First-principles data

Q: What does DFT-PBEsol give for the band of the N-C stretch of CH2 bonded to C and N (mixed with the rock of CH3 bonded to C; C-C stretch of CH3 bonded to C; the lower in wavenumber of 2 such; one mode per cell) at the reacting site before the step (O)2Hf(NEtMe)2* + H2O → (O)2Hf(NEtMe)(OH)* + HNEtMe (earlier: Hf(NEtMe)4 binds at O-H and loses NEtMe as HNEtMe, then the grafted group loses NEtMe as HNEtMe to another O-H) on amorphous SiO₂ surface model (OH coverage = 4.1 nm⁻²) (lateral cell size 1.5 nm²) (remark: not checked against measurements; one small patch, and a learned potential made the glass; rough, from few k-points)?
A: The infrared intensity (per cell, summed over both in-plane directions) is 5.2 km/mol.